DFT results

At the r2SCAN+rVV10 level, C5H11Cl2NO2PtS in P1 shows an electron occupation of the 2p subshell per nitrogen atom of 3.9, a barycentre of the filled part of the N 2p band referenced to the valence band edge E_v of -6.67 eV, an electron occupation of the 1s subshell per hydrogen atom of 0.6, a barycentre of the filled part of the H 1s band referenced to the valence band edge E_v of -6.00 eV, an electron occupation of the 5d subshell per platinum atom of 8.6 and a barycentre of the filled part of the Pt 5d band referenced to the valence band edge E_v of -1.64 eV. According to DFT (r2SCAN), Y₃PtAl₅ in P6̄2m has an electron occupation of the 4d subshell per yttrium atom of 2.1, an E_F-referenced center of mass of the occupied Y 4d partial DOS of -2.12 eV, an electron occupation of the 5d subshell per platinum atom of 8.9, an E_F-referenced center of mass of the occupied Pt 5d partial DOS of -3.94 eV, an electron occupation of the 3p subshell per aluminum atom of 2.3 and an E_F-referenced center of mass of the occupied Al 3p partial DOS of -2.70 eV.